Computed values

## AlAs in F-43m, in tension along [221], other stresses relaxed
RPBE results
remark: the same calculation in r2SCAN missed its lab check
theoretical tensile strength, taken at the first true-stress peak: 12.4 GPa

## clean (110) surface of GaSb, reaction Be (adatom) + Ga (top layer) → Be (top layer) + Ga (adatom) (incorporation of an adatom), cell cross-section 1.58 nm² parallel to the surface
r2SCAN+rVV10 results
remark: not checked against measurements; includes a rearrangement of the surface
energy of incorporation, negative when favorable: -0.84 eV

## a-In-Ga-O (cation ratio In:Ga = 2:1), O atom (bonded to 3 In; 3.34 Å from the defect) at an O vacancy holding one H (charge +1; as H on metal; the missing O was bonded to 2 In and 1 Ga; nearest metals Ga at 2.0 Å, In at 2.1 Å, In at 2.2 Å, In at 3.4 Å and In at 3.6 Å)
r2SCAN results
remark: not checked against measurements; a learned potential made the glass; includes a lasting rearrangement of the glass; without the cell's charged background, about 0.2 eV higher per unit of positive charge; with the core hole its sign may differ
initial-state chemical shift of the O 1s binding energy from its mean in the defect-free film: -0.20 eV
initial-state contribution to the O 1s binding energy shift, referenced to the same atom with no defect present: 0.14 eV

## substitutional rhenium on an tantalum site in a-TaC, arithmetic mean over sites
PBEsol on r2SCAN geometries results
remark: not checked against measurements; a learned potential made the glass; sites were chosen for an easy hop of the host's atom
energy gained on bringing a Ta vacancy from far away to a neighbouring site: -0.19 eV

## hydroxylated m-HfO₂(1̄11) slab carrying 2.3 terminal OH and 2.3 bridging OH groups per square nanometre, reaction O-H* + AlHMe2 → O-AlMe2* + H2 (first ligand exchange), calculated in a cell of 1.31 square nanometers
transition-state theory on HSE06-D3(BJ)//r2SCAN+rVV10 results
remark: r2SCAN+rVV10 missed its lab check on barriers
log10 of the rate constant (s⁻¹) for reaction from the adsorbed state at 100 °C: 1.7
log10 of the rate constant (s⁻¹) for reaction from the adsorbed state at 200 °C: 4.3
log10 of the rate constant (s⁻¹) for reaction from the adsorbed state at 300 °C: 5.9
log10 of the rate constant (s⁻¹) for reaction from the adsorbed state at 400 °C: 7.1

## In-Ga-Zn oxide (amorphous, 2:1:3 metal atomic ratio), O atom (bonded to 1 In and 3 Zn; to 4 Zn without the defect; 3.04 Å from the defect) at an O vacancy holding two H (charge 0; as two H on metals; the missing O was bonded to 1 Ga and 3 Zn; nearest metals Zn at 1.9 Å, Zn at 2.0 Å, Zn at 2.5 Å, Ga at 3.2 Å and Zn at 3.3 Å)
r2SCAN results
remark: not checked against measurements; a learned potential made the glass; with the core hole its sign may differ
initial-state chemical shift of the O 1s binding energy from its mean in the defect-free film: -0.42 eV
initial-state contribution to the O 1s binding energy shift, referenced to the same atom with no defect present: -0.21 eV

## 4H-SiC in P63mc, S on C's site next to a vacancy of C, on the hexagonal site of C and the quasi-cubic site of C, net spin 0 μB at charge +2 and 1 μB at charge +1
HSE06 + one-dimensional multiphonon theory results
remark: such values missed their lab check badly, and real capture can be far faster
direct MPE hole capture cross section at 300 K (initial charge +1): 2.9e-20 cm²
direct MPE hole capture cross section at 150 K (initial charge +1): 2.1e-21 cm²
direct MPE hole capture cross section at 450 K (initial charge +1): 1.6e-19 cm²
direct multiphonon rate coefficient for hole capture at T = 300 K into the defect with initial charge q = +1: 2.7e-13 cm³/s
apparent activation energy E_σ for hole capture at charge +1, from the cross-section near 300 K: 0.10 eV

## a-In-Zn-O (cation ratio In:Zn = 1:2), In atom (bonded to 5 O at 2.09 to 2.21 Å), no defects, quench #3
r2SCAN results
remark: such values missed their lab check, which had only other elements; a learned potential made the glass
QCC C_Q for In-115: 213 MHz
η_Q: 0.53

## In-Ga-Zn oxide (amorphous, 3:2:1 metal atomic ratio), O atom (bonded to 1 In and 2 Ga at 1.86 to 2.26 Å), no defects, quench #7
HSE06 on r2SCAN geometries results
remark: such values missed their lab check; a learned potential made the glass
¹⁷O C_Q: 4.60 MHz

## In-Ga-Zn oxide (amorphous, 3:1:1 metal atomic ratio), H atom (of a hydroxyl; nearest O at 0.982 and 1.91 Å; its O has Ga at 1.93 Å (which has 5 O), Ga at 2.11 Å (6 O), In at 2.62 Å (6 O)) at interstitial H (charge +1; as a hydroxyl; nearest metals Ga at 2.4 Å, In at 2.6 Å, Ga at 2.6 Å, In at 2.9 Å and In at 2.9 Å)
r2SCAN results
remark: such values missed their lab check, which had only other elements; a learned potential made the glass
²H QCC (C_Q): 0.242 MHz
η_Q: 0.04

## Au self-diffusion along a Σ5 (210)[001] symmetric tilt GB in face-centered cubic Au
RPBE results
remark: the same calculation in r2SCAN missed its lab check
gold vacancy migration barrier in the [001] direction: 0.23 eV
gold vacancy migration barrier in the [12̄0] direction: 0.25 eV

## gaseous RuI2(CO), name: carbonyldiiodoruthenium
G0W0@ωB97X-D3(BJ)//ωB97X-D3(BJ) results
remark: not checked against measurements
negative of the energy of occupied level 19 relative to vacuum, counted from the highest, degenerate levels grouped: 35.5 eV

## AlHCl₂* → AlHCl* + Cl* step on the (001) face of Al/Cu-terminated η2-CuAl, indexed with b < c < a
rev-vdW-DF2 results
remark: this method missed its lab check
barrier height from the adsorbed reactant to the transition state: 0.41 eV
TS energy vs. gas-phase reactant: -1.68 eV

## HN(CH₃)₂* → N(CH₃)₂* + H* step on Al-terminated D0₂₃-ZrAl₃(110)
r2SCAN+rVV10//rev-vdW-DF2 results
remark: the same calculation in rev-vdW-DF2 missed its lab check
barrier height from the adsorbed reactant to the transition state: 1.19 eV
TS energy vs. gas-phase reactant: -0.16 eV

## all-amorphous HfO₂-on-SiO₂ stack, Si atom (bonded to 4 O at 1.59 to 1.72 Å; 3.8 Å from the defect's centre; 1.7 Å into the amorphous SiO2 from the interface) at an O vacancy with added H (charge +3; 0.9 Å into the amorphous HfO2 from the interface) in a stack
PBEsol ΔSCF on HSE06 geometries results
remark: atoms' shifts narrowly missed their lab check; one small model of the interface; includes a wider rearrangement of the stack; atoms move off their sites; the passivant doesn't stay bonded at the defect; the frozen core made Si's shifts 12% too large in test molecules
Si 2p BE shift (reference: mean peak position inside the amorphous SiO₂, defect absent): 1.29 eV
silicon 2p chemical shift excluding final-state screening, referred to the average photoemission line inside the amorphous SiO₂ film without the defect: 1.45 eV
Si 2p CLS, screening part (ref. mean line inside defect-free a-SiO₂): -0.16 eV

## hydroxylated h-La₂O₃(0001) with 10.0 OH nm⁻², C atom (in C7H11NZr; bonded to H, 2 C and Zr; one of 5 alike) of the adsorbed product of the step O-H* + O-Zr(C5H5)(NMe2)2* → (O)2Zr(C5H5)(NMe2)* + HNMe2 (earlier: ZrCp(NMe2)3 binds at O-H and loses NMe2 as HNMe2), adsorbate coverage of 0.83 per nm²
PBEsol ΔSCF on r2SCAN+rVV10 geometries results
remark: its lab check passed, but had no case like this; one of several forms of this termination; the surface is metastable, as it has a lower form; the product may have lower forms; a little less sure, as it converged slowly
BE(C 1s) relative to E_vac of the surface prior to adsorption (single-line experimental calibration): 288.19 eV